{"compound": "Rh3Si2", "system": "(0001)-oriented slab, ≈10 Å thick, Rh → Ni substitution at the outermost Rh sites", "method": "GGA-PBEsol", "DOS near E_F (about ±0.2 eV) [states/eV per atom]": 0.267}
{"compound": "TaW3S8", "space_group": "Cm", "system": "sheet, 1 layer", "method": "DFT-LDA", "DOS near E_F (about ±0.2 eV) [states/eV per atom]": 0.270}
{"compound": "fluorite-type Al2Cu", "space_group": "Fm-3m, No. 225", "system": "(110) surface, 8.1 Å thick film", "method": "DFT-LDA", "DOS near E_F (about ±0.2 eV) [states/eV per atom]": 0.471}
{"compound": "rhombohedral Hf3ZrCN3", "space_group": "R3m, No. 160", "method": "GGA-PBE", "DOS near E_F (about ±0.2 eV) [states/eV per atom]": 0.286}
{"compound": "trigonal YAl2Ge2", "space_group": "P-3m1, No. 164", "system": "(11-20) surface, 6.4 Å thick film", "method": "GGA-PBEsol", "DOS near E_F (about ±0.2 eV) [states/eV per atom]": 0.318}
{"compound": "C54 TiSi2", "space_group": "Fddd", "system": "(001) surface, 8.5 Å film", "method": "r2SCAN meta-GGA", "DOS near E_F (about ±0.2 eV) [states/eV per atom]": 0.682}
{"compound": "rhombohedral NaMoO2", "space_group": "R-3m, No. 166", "system": "(11-20) surface, 8.5 Å thick film", "method": "WC", "DOS near E_F (about ±0.2 eV) [states/eV per atom]": 0.366}
{"compound": "trigonal SnGe2", "space_group": "P-3m1, No. 164", "method": "PBEsol+D3(BJ)", "DOS near E_F (about ±0.2 eV) [states/eV per atom]": 0.058}
{"compound": "IrNiSi2", "space_group": "Pmc21", "method": "PW91", "DOS near E_F (about ±0.2 eV) [states/eV per atom]": 0.335}
{"compound": "monoclinic ordered Hf0.5Ti0.5Si", "space_group": "P2_1/m, No. 11", "system": "(010) surface, 5.6 Å thick film", "method": "revPBE", "DOS near E_F (about ±0.2 eV) [states/eV per atom]": 0.503}
{"compound": "monoclinic NbSnS4", "space_group": "P2/m, No. 10", "system": "nanosheet, 1L", "method": "PBE+D3(BJ)", "DOS near E_F (about ±0.2 eV) [states/eV per atom]": 0.452}
{"compound": "ZrTiW2N2", "space_group": "Amm2", "system": "(010) surface, 7.0 Å film", "method": "GGA-PBE", "remark": "doubtful: the cell's symmetry or starting geometry may have kept it from a lower structure", "DOS near E_F (about ±0.2 eV) [states/eV per atom]": 1.022}
{"compound": "orthorhombic HfZrSiGe", "space_group": "Pmn2_1, No. 31", "method": "AM05", "DOS near E_F (about ±0.2 eV) [states/eV per atom]": 0.216}
{"compound": "NiHI", "space_group": "P63/mmc", "method": "GGA-PBE", "DOS near E_F (about ±0.2 eV) [states/eV per atom]": 0.475}
{"compound": "orthorhombic CuIn4", "space_group": "Ccce, No. 68", "system": "(110) surface, 11.0 Å thick film", "method": "r²SCAN+rVV10", "DOS near E_F (about ±0.2 eV) [states/eV per atom]": 0.361}
{"compound": "ZrCrRu2", "space_group": "P4/mmm", "system": "(110) surface, 8.9 Å film", "method": "GGA-PBE", "DOS near E_F (about ±0.2 eV) [states/eV per atom]": 1.242, "spin polarization around the Fermi energy [%]": 39.47, "highest spin moment of any atom [μB]": 2.484}
{"compound": "half-Heusler LuPtBi", "system": "(110) surface, 9.4 Å thick film", "method": "optB88-vdW", "remark": "doubtful", "DOS near E_F (about ±0.2 eV) [states/eV per atom]": 0.183}
{"compound": "orthorhombic HfTaSi", "space_group": "Pnma, No. 62", "system": "(010) surface, 3.6 Å thick film", "method": "optB88-vdW", "DOS near E_F (about ±0.2 eV) [states/eV per atom]": 0.779}
{"compound": "orthorhombic WGeSi", "space_group": "Cmcm, No. 63", "system": "(001) surface, 11.6 Å thick film", "method": "WC", "DOS near E_F (about ±0.2 eV) [states/eV per atom]": 0.630}
{"compound": "tetragonal SrPd2As2", "space_group": "I4/mmm, No. 139", "method": "r2SCAN meta-GGA", "DOS near E_F (about ±0.2 eV) [states/eV per atom]": 0.380}
{"compound": "CoNiSi2", "space_group": "Pmm2", "method": "SCAN", "DOS near E_F (about ±0.2 eV) [states/eV per atom]": 0.231, "average electron speed at the Fermi level [10⁵ m/s]": 5.316, "spin polarization around the Fermi energy [%]": -29.00, "highest spin moment of any atom [μB]": 0.579}
{"compound": "tetragonal NiW", "space_group": "P4/mmm, No. 123", "system": "(110) surface, 7.5 Å thick film", "method": "GGA-PBE", "DOS near E_F (about ±0.2 eV) [states/eV per atom]": 0.913}
{"compound": "InGaNSb", "space_group": "R3m", "system": "(11-20) surface, 5.8 Å film", "method": "GGA-PBEsol", "remark": "doubtful", "DOS near E_F (about ±0.2 eV) [states/eV per atom]": 0.144}
{"compound": "VFeBr6", "space_group": "R3", "system": "sheet, 1 layer", "method": "rev-vdW-DF2", "remark": "not the ground state", "DOS near E_F (about ±0.2 eV) [states/eV per atom]": 1.552, "spin polarization around the Fermi energy [%]": 10.23, "highest spin moment of any atom [μB]": 3.577}
{"compound": "monoclinic PtPdSi", "space_group": "C2/m, No. 12", "system": "(100) surface, 13.1 Å thick film", "method": "r2SCAN meta-GGA", "DOS near E_F (about ±0.2 eV) [states/eV per atom]": 0.263}
{"compound": "trigonal Cu2Al3", "space_group": "P-3m1, No. 164", "system": "(10-10) surface, 10.8 Å thick film", "method": "GGA-PBE", "DOS near E_F (about ±0.2 eV) [states/eV per atom]": 0.396}
{"compound": "ZnAl", "space_group": "R-3m", "method": "GGA-PBE", "DOS near E_F (about ±0.2 eV) [states/eV per atom]": 0.313, "average electron speed at the Fermi level [10⁵ m/s]": 14.45}
{"compound": "TiVS2", "system": "(010)-oriented slab, ca. 12 Å thick, in the ordered crystal's own setting", "method": "GGA-PBE", "DOS near E_F (about ±0.2 eV) [states/eV per atom]": 0.697}
{"compound": "hexagonal NbSe2", "space_group": "P6_3/mmc, No. 194", "system": "nanosheet, 4-layer", "method": "PBE+D3(BJ)", "DOS near E_F (about ±0.2 eV) [states/eV per atom]": 0.902}
{"compound": "CoNiGeSi", "space_group": "P21", "system": "(100) surface, 4.5 Å film", "method": "GGA-PBE", "DOS near E_F (about ±0.2 eV) [states/eV per atom]": 0.688}
{"compound": "Al", "system": "(111)-oriented slab, ≈12 Å thick, Al → Sb substitution at the outermost Al sites", "method": "r²SCAN+D4", "remark": "doubtful: the k-mesh, or the interpolation on it, may be too coarse", "DOS near E_F (about ±0.2 eV) [states/eV per atom]": 0.378}
{"compound": "trigonal PtNiAl3", "space_group": "P3m1, No. 156", "method": "DFT-LDA", "DOS near E_F (about ±0.2 eV) [states/eV per atom]": 0.211}